crystal  space group  case  theory  remark  result
BiPd9Fe2  P4/mmm  Au on the Pd site (site 2 of 4), 1/18 substitution  WC  -  DOS within ~0.4 eV of E_F 0.846 states/eV per atom; spin polarization near the Fermi level -47.36 %; total magnetic moment per cell 17.62 μB; maximum atom-resolved spin moment 3.445 μB
In2CuAu9  P4/mmm  neutral missing In atom, 24-atom simulation cell  HSE06  -  DOS within ~0.4 eV of E_F 0.245 states/eV per atom
Sn2Au2CaSr  P-3m1  Ba on the Sr site, 1/6 substitution  r²SCAN  doubtful  DOS within ~0.4 eV of E_F 0.369 states/eV per atom
Ni13Cu3  Amm2  Co substituting for Ni (site 2 of 7), 1 in 26  r²SCAN  -  DOS within ~0.4 eV of E_F 1.070 states/eV per atom; spin polarization near the Fermi level -71.42 %; total magnetic moment per cell 18.31 μB; maximum atom-resolved spin moment 2.027 μB
D019 Ir3W  -  In on the Ir site, 1/18 substitution  PBEsol  -  DOS within ~0.4 eV of E_F 0.600 states/eV per atom
Co5Ge3  P63/mcm  -  PBEsol  -  DOS within ~0.4 eV of E_F 0.980 states/eV per atom; spin polarization near the Fermi level -33.23 %; polycrystalline shear modulus in the Voigt-Reuss-Hill approximation 49.82 GPa; polycrystalline Young's modulus (Hill) 135.2 GPa; C11 254.1 GPa; C12 147.9 GPa
Pd5Se4  P21/c  P on the Se site (site 1 of 2), 1/16 substitution  PBEsol  -  DOS within ~0.4 eV of E_F 0.438 states/eV per atom
TiNbCAs  P-3m1  neutral C-on-As antisite, 32-atom cell  PBEsol  -  DOS within ~0.4 eV of E_F 0.332 states/eV per atom
In5AgNi2Pd2  P3m1  neutral missing In atom (site 4 of 5), 30-atom simulation cell  r²SCAN+rVV10  -  DOS within ~0.4 eV of E_F 0.430 states/eV per atom
VTi2N3  P21/m  -  PBEsol  -  DOS within ~0.4 eV of E_F 0.506 states/eV per atom
tetragonal CuSrO2  -  -  AM05+U  -  DOS within ~0.4 eV of E_F 0.202 states/eV per atom
GaTa2C MAX phase  P63/mmc  Zn on the Ga site, 1/8 substitution  optB88-vdW  -  DOS within ~0.4 eV of E_F 0.366 states/eV per atom
Ti2ZrHfSi8  Pmm2  -  r²SCAN  -  DOS within ~0.4 eV of E_F 0.255 states/eV per atom
Ge7Si4C3  R3m  neutral Si vacancy (site 4 of 4), 42-atom cell  PBEsol  -  DOS within ~0.4 eV of E_F 0.165 states/eV per atom
Sn2Au3Sr  P-1  neutral missing Au atom (12-fold site), 24-atom simulation cell  PBEsol  -  DOS within ~0.4 eV of E_F 0.352 states/eV per atom
Pt5SnSb  P4/mmm  In substituting for Sb, 1 in 4  r²SCAN-L  doubtful: the average over energy may be far from the value at the Fermi level itself, and can even change the other way  DOS within ~0.4 eV of E_F 0.312 states/eV per atom